Calculated properties

TlZn2SbTe4 [P-3m1] | r2SCAN+rVV10 | crystal density: 6.40 g/cm³ | decomposition energy ΔEd (compound minus competing phases): 69 meV atom⁻¹ | cohesive energy per atom: 2.64 eV atom⁻¹
BaIn2 [P63/mmc] | r²SCAN | magnetization M: 0.0 μ_B/atom